Simulation summary

Crystal, Symmetry, System, Method, Cleavage energy [J/m²]
SnPt3S2Se6, Pm, "sheet, 2 layers", r2SCAN+D3(BJ), 0.38
PtV2Se6, C2/m, "sheet, 2 layers", rVV10, 0.53